Simulation summary

With rVV10, we obtain for Ba6SbB3S12 in P2_1/c an a of 12.983 Å, a b-axis length of 21.236 Å, a unit cell dimension c of 8.448 Å and a unit cell parameter beta of 101.67 °.